| Formula | Symmetry | Theory | Transverse acoustic velocity v$_{T}$ in polycrystalline form [km/s] | Debye temperature Θ$_{D}$ from the average sound velocity [K] |
|---|---|---|---|---|
| ZnCd$_{3}$Se$_{2}$Te$_{2}$ | Cmm2, No. 35 | PBEsol | 1.702 | 184.4 |
| Mg2ZnC3N6 | C2/m | PET-MAD-S 1.6 (machine-learned potential) | 3.744 | 565.4 |
| Cu2InGaW4O16 | C2 | MACE-MPA-0 (machine-learned potential) | 2.257 | 331.4 |
| Mg$_{2}$BeTe$_{3}$ | Cc, No. 9 | PBEsol | 2.023 | 219.4 |